Simulation summary

Within HSE06, monoclinic BaSiO3 (barium metasilicate) (space group C2/c) (temperature: 300) is found to have a largest eigenvalue of the HSE06 κ_l tensor at room temperature of 2.67 W m-1 K-1, an orientation-averaged phonon thermal conductivity at room temperature excluding phonon-isotope scattering (BTE with the HSE06 hybrid functional) of 2.21 W m-1 K-1, a HSE06-BTE ratio of four-phonon to total scattering for heat-conducting modes at room temperature of 5.7 %, a phonon mean-free-path at a normalised accumulated thermal conductivity of 0.5 at room temperature (Peierls–Boltzmann equation, HSE06) of 35.4 nm, an a-axis lattice thermal conductivity at room temperature (BTE, HSE06) of 2.03 W m-1 K-1 and a bb component of the lattice thermal conductivity tensor at room temperature (BTE with HSE06 force constants) of 1.94 W m-1 K-1.
Within r²SCAN, triclinic Mg3CrV2F12 (space group P-1) is found to have a formation energy of -3.4 eV atom⁻¹.
Within r2SCAN0, rhombohedral LaAlF6 (space group R-3m) is found to have a theoretical minimum vertical gap between the valence and conduction bands of 10.32 eV, a mass density of 5.12 g/cc and an energy above the convex hull of competing phases of 39 meV per atom.
L12 ScGa3 was studied in r2SCAN, from the Fermi surface, where its ⟨ω_p⟩ equals 7.16 eV.
orthorhombic Cs2CuO2 (space group Immm) was studied in r2SCAN+U, where its highest Γ-point phonon frequency without LO–TO splitting equals 753 cm^-1, its fraction of the total IR intensity in the strongest line equals 43 %, its maximum IR mode intensity equals 417 km/mol per formula unit, its ΣI_IR/V (all modes) equals 7.48 km/mol per Å³ and its position of the strongest IR band equals 753 cm^-1.
Within r²SCAN, the (212) face of triclinic Sc12Ti5N18 (space group P-1) is found to have a work function φ of 2.8 eV.
trigonal Mg4NiO5 (space group P-3m1) was studied in r2SCAN+U, where its mass density equals 4.22 g/cc and its energy above the convex hull of competing phases equals 11 meV per atom.
Within r2SCAN+rVV10, orthorhombic Zn3Ru8Te19 (space group Cmc21) is found to have a V/N of 24 Å3/atom.
Within r²SCAN, Li2Zn3Ge3P4S4 (space group P-4) (temperature: 300) is found to have a phonon thermal conductivity along the c axis at room temperature from r2SCAN Boltzmann transport calculations of 5.54 W m-1 K-1.
Within r2SCAN, from the Fermi surface, tetragonal CdAl3Sb4 (space group I-42m) is found to have a ⟨ω_p⟩ of 2.99 eV.
Within r2SCAN+D4, trigonal Hf4C3F2 (space group P-3m1) is found to have a theoretical band gap E_g of 0.0 eV.
tetragonal PaHf (space group P4/mmm) was studied in r²SCAN, where its shear modulus of elasticity equals 49 GPa and its tensile modulus equals 125 GPa.
cubic CaCu3O4 (space group Pm-3n) was studied in r2SCAN+U, where its mass density equals 5.71 g/cc and its energy above the convex hull of competing phases equals -10 meV per atom.
tetragonal Mn10FeGe9N20 (space group I-4) was studied in r²SCAN, where its theoretical band gap E_g equals 0.0 eV.
Within r²SCAN, tetragonal ErZr2TaRu4 (space group P4/mmm) is found to have a shear modulus of elasticity of 90 GPa and a tensile modulus of 233 GPa.
monoclinic PtZn4 (space group Cm) was studied in G0W0 from r2SCAN, where its G0W0 electron lifetime at 2 eV equals 14.6 fs, its electron IMFP at 2 eV (G0W0) equals 8.6 nm, its electron IMFP at 5 eV (G0W0) equals 3.4 nm, its inelastic lifetime τ of 2 eV holes in the G0W0 approximation equals 13.5 fs and its hole IMFP at 2 eV (G0W0) equals 5.2 nm.
rhombohedral MgPdO3 (space group R3c) was studied in r²SCAN, where its net magnetic moment μ equals 0.0 μB/atom.
monoclinic K4Cu3O2(BO3) (space group P21/m) (temperature: 300) was studied in Boltzmann equation in r2SCAN+U, where its mean phonon Γ/ω at room temperature (r2SCAN+U BTE) equals 7.76 % and its off-diagonal share of the phonon thermal conductivity at room temperature in an r2SCAN+U BTE calculation equals 59.83 %.
rhombohedral TiNb3O6 (space group R-3) (temperature: 300, grain: 50) was studied in r²SCAN, where its phonon thermal conductivity along the c axis at room temperature from r2SCAN Boltzmann transport calculations equals 13.04 W m-1 K-1 and its ratio of polycrystalline to single-crystal lattice thermal conductivity for 50 nm grains at room temperature in r2SCAN equals 37 %.
hexagonal Ni3Ga2Al (space group P6/mmm) (spin-orbit: if heavy) was studied in r²SCAN, where its minimum eigenvalue of the electron-phonon resistivity tensor ρ_e-ph at room temperature equals 2.82 μΩ cm, its ratio of the resistivity along the least conductive direction to that along the most conductive equals 9.22, its Ziman resistivity ρ_e-ph at T = 77 K (r²SCAN plus SOC correction, if any) equals 0.96 μΩ cm, its r2SCAN phonon-limited temperature coefficient of resistivity α at room temperature with any correction for spin-orbit coupling equals 0.371 % per K, its τ_Drude (300 K, r2SCAN, SOC-corrected where applicable) equals 22.1 fs and its bare plasma frequency from the r2SCAN functional, after any correction for spin-orbit effects equals 5.65 eV.
The (101) surface of PbZrS3 (space group Pnma) was studied in r2SCAN+rVV10, where its γ_surf equals 0.7 J/m^2.
Within Boltzmann equation in r2SCAN, LaAlTeO6 (space group P312) (temperature: 300) is found to have an orientation-averaged phonon thermal conductivity at room temperature from r²SCAN Boltzmann transport calculations of 8.22 W m-1 K-1, a lowest directional κ_L at room temperature (r2SCAN, phonon BTE) of 7.14 W m-1 K-1, a κ_L,max/κ_L,min at room temperature (r2SCAN, BTE) of 1.23, a mean phonon Γ/ω at room temperature (r2SCAN BTE) of 1.16 % and a relative coherence contribution to the lattice thermal conductivity at room temperature (BTE, r2SCAN) of 2.43 %.
orthorhombic Cs4BiFeO6 (space group Pmmn) was studied in r2SCAN+U, where its V/N equals 21 Å3/atom.
Within r2SCAN+rVV10, trigonal Mg3CdPo4 (space group P-3m1) is found to have a bulk modulus of 46 GPa.